dimolybdenum carbide (Mo₂C) [No. 60], lithium diffusion via vacancies, replacing molybdenum, paired with a molybdenum vacancy, with a < c < b | DFT (r2SCAN) | Bader charge of Li (in the lowest state): 0.86 e | magnetic moment of Li (in the lowest state): 0 μB | relaxation volume (in the lowest state): -6.2 Å³ | shortest Li-C distance (in the lowest state): 2.08 Å
C [Fd-3m], cleavage through a sheet of interstitial Li in the (111) plane, 4.56 Li per nm² or 1 per 4 primitive cells of the plane, neutral cell, cut between atomic planes 1.54 Å apart, with Li on the relaxed surface after cleaving | DFT (r2SCAN) | Bader charge of Li: 0.89 e | shortest Li-C distance: 2.137 Å | height of Li above the outermost host atom: 1.21 Å | magnetic moment of Li: 0.00 μB